{"formula": "V₃Se₂ (vanadium selenide)", "sg": "No. 139", "xc": "PBEsol+DMFT", "largest screened d-shell local moment in the paramagnetic phase [μ_B]": 0.232, "maximum equal-time d-shell moment [μ_B]": 1.899, "quasiparticle mass renormalisation": 1.293}
{"formula": "ZrFe4Au", "sg": "F-43m", "xc": "PBEsol+DMFT", "largest screened d-shell local moment in the paramagnetic phase [μ_B]": 1.611, "maximum equal-time d-shell moment [μ_B]": 2.283, "quasiparticle mass renormalisation": 3.837}